DFT results

MACE-MPA-0 (machine-learned potential) predicts that hexagonal Ag4Al5Cu [P-6m2, No. 187] has a ΔEf of -0.06 eV atom⁻¹. rVV10 predicts that HfZrPtS6 [Cm] has a mean atomic volume of 21.7 Å³/atom. PET-OMAD-S (machine-learned potential) predicts that monoclinic GeSiTi2 [P2/m, No. 10] has a ΔEf of -0.58 eV atom⁻¹. PBEsol+DMFT gives FeNbO4 [Pnc2] (on the lattice of ScNbO4) a largest long-lived d-shell local moment in the paramagnetic state of 4.737 μ_B and a largest instantaneous d-shell magnetic moment of 4.762 μ_B. r2SCAN predicts that YNiAgZn [R3m] has a mass density of 7.277 g/cm3, an average nearest-neighbor distance of 2.628 Å, a unit-cell parameter a of 4.295 Å, a unit cell dimension c of 13.75 Å and a mean Ag-site bond distance (CN = 10) of 2.816 Å. PET-OMat-S (machine-learned potential) gives rhombohedral CaLaSeTe [R3m, No. 160] a mean atomic volume of 30.2 Å³/atom. optB86b-vdW predicts that tetragonal Au2BaGaZn [I-4m2, No. 119] has a mean atomic volume of 22.9 Å³/atom. PBEsol gives Ga5AlN2P4 [P3m1] (+0.8% biaxial strain in the (11-20) plane) (remark: without LO-TO splitting) a maximum zone-center phonon frequency (no LO-TO splitting) of 610 cm-1. SOGGA gives cubic Ba2LiO6Ti [Fm-3m, No. 225] (remark: doubtful: a missing or small moment may come from starting with too little spin, or none) a ΔEf of -2.23 eV atom⁻¹. r2SCAN predicts that In2Ga3P4As [Imm2] has an orientationally averaged effective hole mass (harmonic average) of 0.196 m_0 and a highest zone-center phonon frequency of the computed cell of 371.0 cm-1. MACE-MPA-0 (machine-learned potential) predicts that cubic Cu4HfZr [F-43m, No. 216] has a mean atomic volume of 15.1 Å³/atom. r2SCAN predicts that cubic PtRu [Pm-3m, No. 221] has a D(E) averaged from about 0.2 eV below to about 0.2 eV above EF of 1.351 states/eV per atom and an avg. Fermi velocity vF of 4.227 10⁵ m/s.